{"formula": "C8 Si5 Ti3", "sg": "Pm", "case": "B substitutional on Si (BSi) (site 4 of 5), 1 in 10", "xc": "r2SCAN", "lattice parameter along the a axis [Å]": 5.470, "b-axis lattice constant [Å]": 3.144, "lattice parameter c [Å]": 10.43, "average bond length at the dopant site (4 nearest neighbors) [Å]": 1.902, "change in cell volume per atom [%]": -1.241}
{"formula": "Li2ZnGeS4", "sg": "Pc", "case": "Al substituting for Ge, 1 in 8", "xc": "r2SCAN", "lattice parameter along the a axis [Å]": 6.246, "b-axis lattice constant [Å]": 6.534, "lattice parameter c [Å]": 10.02, "average bond length at the dopant site (4 nearest neighbors) [Å]": 2.250, "change in cell volume per atom [%]": -0.047}
{"formula": "Pb3Sn2SeTe4", "sg": "Imm2", "xc": "r2SCAN", "lattice parameter along the a axis [Å]": 4.515, "b-axis lattice constant [Å]": 6.403, "lattice parameter c [Å]": 22.89, "ρ [g/cc]": 7.268, "mean nearest-neighbour (NN) spacing [Å]": 3.083, "separation of the closest pair of atoms [Å]": 2.996}
{"formula": "Cr1 Ir1 Ti2", "sg": "Fm-3m", "xc": "r2SCAN", "lattice parameter along the a axis [Å]": 6.134}
{"formula": "Sb2 Ti1 V5", "sg": "P-4m2", "case": "Bi substitutional on Sb (Bi_Sb), 1 in 8", "xc": "r2SCAN", "lattice parameter along the a axis [Å]": 4.970, "lattice parameter c [Å]": 4.957, "average bond length at the dopant site (12 nearest neighbors) [Å]": 2.815, "change in cell volume per atom [%]": 0.652}
{"formula": "stishovite (SiO2)", "sg": "P42/mnm", "case": "H substitutional on O (HO), 12.5% H", "xc": "r2SCAN", "lattice parameter along the a axis [Å]": 4.256, "lattice parameter c [Å]": 2.674, "average bond length at the dopant site (3 nearest neighbors) [Å]": 1.927, "change in cell volume per atom [%]": 3.454}
{"formula": "Cu1 Fe5 Ni6", "sg": "Cmmm", "case": "Au substitutional on Ni (AuNi) (next to 2 Cu, 6 Fe and 4 Ni), 1 in 18", "xc": "PBEsol", "lattice parameter along the a axis [Å]": 3.522, "b-axis lattice constant [Å]": 10.63, "lattice parameter c [Å]": 7.052, "average bond length at the dopant site (12 nearest neighbors) [Å]": 2.566, "change in cell volume per atom [%]": 1.873}
{"formula": "Ca2 Pd2 Sr1", "sg": "P4/mbm", "xc": "r2SCAN", "lattice parameter along the a axis [Å]": 7.967, "lattice parameter c [Å]": 4.220}